Calculations on hexagonal Al3 Pd1 Sc3 Si2 [P-62m] with HSE yield a density of states within about 0.2 eV of the Fermi level of 0.311 states/eV per atom.

With r²SCAN, we obtain for triclinic Hf2 Hg1 Pt2 Zn1 [P-1] a density of states within about 0.4 eV of the Fermi level of 0.376 states/eV per atom and a highest zone-centre vibration of the computed cell of 200.4 cm⁻¹.

Calculations on trigonal C2 N1 Ta1 Ti2 [P3m1] with GGA-PBEsol (remark: without LO-TO splitting) yield a top optical phonon of 660 cm-1.

With optB86b-vdW, we obtain for orthorhombic Co1 Si1 [Pnma] (ε = +1% along [010], all other strain components zero) a density of states within about 0.2 eV of the Fermi level of 0.601 states/eV per atom.

Calculations on cubic Au1 Mg1 Pt1 Sc1 [F-43m] with optPBE-vdW yield a bulk modulus of 110 GPa.

Calculations on B3As2Sb [Imm2] (-1.2% biaxial strain in the (010) plane) with GGA-PBEsol (remark: without LO-TO splitting) yield a top optical phonon of 701 cm-1.

With HSE, we obtain for tetragonal Al2 Nb1 Ru1 [P4/mmm] an elastic constant C13 of 113.1 GPa, an elastic constant C33 of 279.5 GPa, an elastic constant C44 of 123.9 GPa, a Poisson's ratio (Hill average) of 0.246, a longitudinal speed of sound in a polycrystal of 6.894 km/s and a transverse speed of sound in a polycrystal of 4.000 km/s.

Calculations on orthorhombic Ba1 Cd1 Sb2 Sr1 [Cmc2₁] with r²SCAN yield a lowest optical phonon at the zone centre (negative if imaginary) of 50.65 cm⁻¹.